DFT results

Within r2SCAN+SOC, Cd6SnSiNF (F-43m) is found to have a ΔEf of 0.14 eV/atom.

Cd4STe3 (P3m1) was studied in PBEsol+D3(BJ) (remark: doubtful: it includes the strain energy of another functional's geometry), where its ΔEf equals -0.31 eV/atom.

Within PET-OMat-S (machine-learned potential), CuNi3Au3In3 (P3m1) is found to have a ΔEf of -0.07 eV/atom.

Within LDA, Sn2GeTeSe3 (P1) (P1 order with 42% unlike pairs) (remark: doubtful: it includes the strain energy of another functional's geometry) is found to have a ΔEf of -0.20 eV/atom.